DFT results

With HSE06 hybrid DFT, we obtain for interstitial H atom in the vicinity of the a-La2O3/a-SiO2 interface (2.4 Å from interface 1 in a-SiO2, bonded to 1 O for q = +1 and to 1 Si for q = -1) (remark: one site in one model; a metastable level; includes a wider rearrangement of the stack; not converged with the cell's size; this method missed its lab check) a transition level above valence band of amorphous La2O3 (0/-1) of 1.62 eV, a transition level below conduction band of amorphous La2O3 (0/-1) of 3.10 eV, a transition level above valence band of amorphous SiO2 (0/-1) of 3.65 eV and a transition level below conduction band of amorphous SiO2 (0/-1) of 3.82 eV.
With HSE06 hybrid DFT, we obtain for vacant O site near the boundary between non-crystalline La2O3 and non-crystalline HfO2 (mixed Hf/La coordination (1 Hf, 3 La), 1.2 Å inside a-La2O3 from interface 1) (remark: one site in one model; this method missed its lab check) a transition level above valence band of amorphous La2O3 (+1/0) of 3.62 eV, a transition level below conduction band of amorphous La2O3 (+1/0) of 1.10 eV, a transition level above valence band of amorphous HfO2 (+1/0) of 4.31 eV and a transition level below conduction band of amorphous HfO2 (+1/0) of 1.25 eV.